Computed values

We ran r2SCAN meta-GGA on La6SbO12 [R-3] and found that its mean vibrational wavenumber of the La sublattice is 123 cm^-1, its mean vibrational wavenumber of the Sb sublattice is 212 cm^-1 and its mean vibrational wavenumber of the O sublattice is 339 cm^-1.
When conduction-band electrons in 2H-LiNbS₂ is calculated with HSE06 + SOC, the Seebeck coefficient (1e+18 cm⁻³ doping, 900 K) is -709 μV/K, the Seebeck coefficient (1e+19 cm⁻³ doping, 900 K) is -531 μV/K, the Seebeck coefficient (1e+20 cm⁻³ doping, 900 K) is -335 μV/K and the Seebeck coefficient (1e+21 cm⁻³ doping, 900 K) is -156 μV/K.